Calculated properties

crystal; symmetry; system; theory; remark; result
P21/c Hf0.5Zr0.5O2 with 6.25% of the cations replaced by La, charge-balanced by O vacancies at 1.56% site concentration; -; film constrained in plane to the (001) net of the polar phase, biaxially strained by +3%, own lowest-energy orientation, alloy modeled by one Hf15Zr15La2O63 SQS; r²SCAN+rVV10; -; "effective coordination number of lanthanum 6.1; average length of bonds to La 2.362 angstrom; effective coordination number of hafnium 6.5; average length of bonds to Hf 2.131 angstrom; effective coordination number of zirconium 6.5; average length of bonds to Zr 2.143 angstrom"
a-SiO2 with a surface OH coverage of 4.1 per nm²; -; "reaction Mo(CO)6 → Mo(CO)5* + CO at a full inhibitor layer of benzotriazole (bound by benzotriazole + OH* → C6H4N3* + H2O; 2.1 per nm²), less one molecule per cell,, lateral cell area: 1.45 nm²"; r²SCAN+rVV10; "one patch of a glass that a learned potential made; the reference layer relaxed to a lower form; the slab has a lower form"; "atoms-in-molecules (AIM) charge of the reacting O atom at the transition state -1.51 e; atoms-in-molecules (AIM) charge of the reacting Mo atom at the transition state 1.46 e; atoms-in-molecules (AIM) charge of the reacting C atom at the transition state 1.14 e"
IGZO (InGaZnO4); P2/m; pair made of tungsten on the indium site and a vacant zinc site, ordered cation distribution, stable (not metastable) configuration for each charge state; hybrid DFT (HSE06); "the supercell may bias an open shell's anisotropy; not checked against measurements"; "formation energy shift per percent of tensile biaxial (001) strain, q = +2, at EF = EV 208 meV/%; strain sensitivity of the charged-state formation energy at the VBM, q = +2, uniaxial tensile stress along [100], signed per unit tensile strain 5 meV/%"
monoclinic HfO2 (-111), hydroxylated to 2.3 terminal and 2.3 bridging OH per nm², with 1.5 HCl adsorbed per nm²; -; lateral cell area of 1.31 nm²; r²SCAN+rVV10; -; number of broken back bonds per cell 0.0